formula & symmetry & system & functional & remark & result \\
\hline
IrAl & Pm-3m & Si on Al's site & optB86b-vdW on r²SCAN geometries & not checked against measurements & solution energy of Si relative to bulk Si and bulk Al 1.48 eV \\
Ni2Al3 & P-3m1 & Cr migration by the vacancy mechanism, on Al's site, paired with a vacancy of Al & r²SCAN & not checked against measurements & impurity–vacancy binding energy (positive if attractive) 0.04 eV \\